TASK run on O vacancy with added H near the interface of orthorhombic Hf0.5Zr0.5O2(100) on amorphous SiO2, located 0.7 Å inside the orthorhombic Hf₀.₅Zr₀.₅O₂ layer from interface 1 (remark: one site in one model; a metastable level in HSE06; the passivant doesn't stay bonded at the defect; includes a wider rearrangement of the stack; its depth differs with its charge; the same calculation in HSE06 missed its lab check) finished: (+3/+2) charge transition level above the VBM of orthorhombic Hf₀.₅Zr₀.₅O₂ = 4.45 eV